DFT results

We ran mBEEF on a neutral barium monovacancy (V_{Ba}) in Ba2SrAu6 (#162) (27-atom host supercell) (remark: doubtful: the average over energy may be far from the value at the Fermi level itself, and can even change the other way) and found that its mean density of states in a window of roughly ±0.4 eV centred on E_F is 0.278 states/eV per atom. We ran AM05 on Br substituting for Se (next to 4 Ca) in BaCa2MgSe4 (Cmcm) (1 in 16) and found that its calculated maximum bandgap in the neighbourhood of the Fermi energy is 2.010 eV and its calculated ε(lowest unoccupied) − ε(highest occupied) is 0.000 eV. When substitutional bismuth on the zirconium site (Bi_{Zr}) (next to 6 N) in Hf2Zr2CN3 (#156) (substitution level 1/8) is calculated with DFT-PBEsol, the substitution energy is 6.93 eV. We ran DFT-PBEsol on a neutral aluminum monovacancy (V_{Al}) in Y3MnAl3Ge2 (#189) (27-atom host supercell) (remark: not the ground state) and found that its mean density of states in a window of roughly ±0.4 eV centred on E_F is 0.554 states/eV per atom, its spin polarization near the Fermi level is -38.35 %, its net μ_spin per cell is 6.501 μB and its max. atomic spin moment m_s is 2.571 μB. We ran DFT-r2SCAN on a (1 0 1)-oriented Fe2Ir3Zn surface (#123) (10.4 Å thick) (remark: doubtful: it includes the strain energy of another functional's geometry) and found that its surface energy is 2.14 J m-2. When TaNb2W6Al3 (#71) is calculated with DFT-HSE06 (remark: doubtful: it relaxed to a cell whose proportions differ from the given one's by over 8%), the mean density of states in a window of roughly ±0.4 eV centred on E_F is 0.532 states/eV per atom and the formation energy referenced to the Fm-3m phases of TaW2Al and NbW2Al is -5.338 meV atom⁻¹. When Mn2ZnO6 (P-31m) is calculated with DFT-PBEsol, the c13 is 100.9 GPa, the c33 is 191.0 GPa, the c44 is 57.75 GPa, the max. atomic spin moment m_s is 1.921 μB, the ν (Hill average) is 0.307 and the longitudinal sound speed in the polycrystalline material is 7.006 km/s. When substitutional gold on the nickel site (Au_{Ni}) (next to 9 Ni and 3 Pt) in Pt3Ni5 (#12) (substitution level 1/15) is calculated with DFT-PBEsol, the substitution energy is 0.30 eV.